Si (Fd-3m), interstitial He at the Lomer edge dislocation, Burgers vector 1/2⟨110⟩, line along ⟨110⟩, glide plane (001), core structure: 5/7 ring, one defect per 15.4 Å of line by r2SCAN meta-GGA (remark: the crystal between the cell's cores is strongly sheared) => nearest-neighbor distance of He in bulk, q = 0 2.40 Å, Löwdin partial charge of He in the bulk for the 0 charge state 0.06 e, relaxation volume in the bulk, charge state 0 4.4 Å³
a-InZnO (In:Zn = 1:2), O atom (bonded to 3 In and 1 Zn; 2.36 Å from the defect) at an O vacancy with two H 4.3 Å away (charge 0; as two H on metals; the missing O was bonded to 4 In; the metals nearest to the vacant site are In at 2.2 Å, In at 2.7 Å, In at 2.7 Å, In at 2.9 Å and Zn at 3.0 Å) by r2SCAN meta-GGA (remark: not checked against measurements; a learned potential made the glass; includes a lasting rearrangement of the glass; with the core hole its sign may differ) => O 1s BE shift (initial state only) vs. mean O BE of the defect-free film 0.24 eV, initial-state O 1s core-level binding energy shift relative to the same atom in the defect-free structure 0.44 eV
clean monoclinic HfO2(001) surface, surface Hf atom (bonded to 5 O, and to N of the adsorbate; 0.8 Å below the adsorbate-free surface's top heavy atom) beside intact adsorbed HNMe2, coverage 0.95 per nm² by PBEsol ΔSCF on r2SCAN+rVV10 geometries (remark: its lab check passed, but had no case like this; the surface is metastable, as it has a lower form; less sure for a transition metal in a compound) => Hf 4f7/2 chemical shift referenced to the substrate's own Hf 4f7/2 line 0.00 eV
amorphous Cu50Ta50 with one added Hf atom, relaxed from the largest voids, mean over sites by r2SCAN meta-GGA (remark: not checked against measurements; a learned potential made the glass; some hops end in hardly any well) => solution energy at the saddle point of the lowest-barrier hop, relative to bulk Hf 1.83 eV
elementary step SiHI* → SiH* + I* at the Si/Ti-terminated (0001) surface of Ti5Si3 by RPBE//rev-vdW-DF2 (remark: the program warned about an electronic state; the barrier may be far too high, as the top wasn't joined to the reactant; no saddle, as the path falls straight to the products) => peak energy of the proposed reaction pathway with respect to the adsorbed reactant 0.79 eV
wurtzite GaN, Si–Ca complex (SiGa–CaGa), in its lowest form at each charge by HSE06 hybrid DFT (remark: not checked against measurements) => lowest principal value of the defect elastic dipole, q = +1, Fermi energy at the valence-band maximum (expansion positive) 2.5 eV, P2 (principal elastic dipole components ordered P1 ≤ P2 ≤ P3, positive = expansive), q = +1, EF = E_VBM 7.5 eV, largest principal value of the elastic dipole tensor in charge state +1 with the Fermi level at the VBM (positive for lattice expansion) 11.8 eV
alpha-Ge, substitutional Cu dopant (CuGe), at the measured lattice, charge 0, spin 1/2, about Cs symmetry, nucleus: Cu with 4 Ge at 2.30 to 2.38 Å, part of the defect and with the most spin by r2SCAN on HSE06 geometries (remark: transition-metal guests' couplings missed their lab check; probably depends on the cell's size; sensitive to the k-mesh; rough, as it's sensitive to the k-mesh; the orbital term is left out, and may be large) => dipolar ⁶³Cu hyperfine coupling A_dip (A∥ = A_iso + 2A_dip) 35.6 MHz
monolayer ZrSe2 on a polar monolayer of α-In2Se3-type Ga2Se3, 1×1 on 1×1 cells, the polar layer strained to fit by r2SCAN+rVV10 (remark: not checked against measurements) => magnitude of the electrostatic potential difference between the vacua on either side of a lone α-In2Se3-type Ga2Se3 layer on this lattice 1.272 V
2H-AlN, Ti–Hf complex (TiAl–HfAl), charge +1, spin 1/2, about Cs symmetry, nucleus: Al with 4 N at 1.87 to 1.91 Å, 2.96 Å from the atom with the most spin, mean of 2 alike by r2SCAN on HSE06 geometries => ²⁷Al CQ 3.65 MHz, site spin magnetisation (Voronoi-cell integration) 0.003 electrons
otherwise unpassivated GaSb(110) surface, reaction SiH3* → SiH2* + H* (decomposition of an adsorbed fragment; the group's H moves to a surface Ga atom that is two bonds from its site, and its Si atom bonds to a surface Sb atom that is bonded to its site) at two bonded surface atoms (Ga-SiH3 and Sb-H), 1.58 nm² cell by RPBE//r2SCAN+rVV10 (remark: r2SCAN+rVV10 missed its lab check on barriers) => forward reaction barrier, Ea,fwd 1.42 eV, Ea,rev 0.58 eV
copper oxide Cu2O (Pn-3m, no. 224), vacancy–Cl complex (VCu–ClO), in its lowest form at each charge by DD-r2SCAN (remark: the supercell may bias an open shell's anisotropy; not checked against measurements) => lowest principal value of the defect elastic dipole, q = -1, Fermi energy at the valence-band maximum (expansion positive) -6.0 eV, P2 (principal elastic dipole components ordered P1 ≤ P2 ≤ P3, positive = expansive), q = -1, EF = E_VBM -6.0 eV, largest principal value of the elastic dipole tensor in charge state -1 with the Fermi level at the VBM (positive for lattice expansion) -3.4 eV
the reaction RhCl(CO)2* → RhCl(CO)* + CO* on Rh(211) precovered with 7.5 CH3 per nm², 1.07 nm² cell by harmonic transition-state theory on optB88-vdW//rev-vdW-DF2 (remark: the same calculation in rev-vdW-DF2 missed its lab check on clean surfaces' barriers; the layer rearranges into a higher form than its reference, and a lower one may exist; may be too fast, as any rise to the separated fragments isn't counted) => log₁₀ of the forward rate constant kf (s⁻¹) at 200 °C 8.6, log₁₀ of the forward rate constant kf (s⁻¹) at 300 °C 9.4, log₁₀ of the forward rate constant kf (s⁻¹) at 400 °C 9.9, log10 of the probability of reaction per impinging gas molecule at 300 °C, provided the layer does not block it 0.0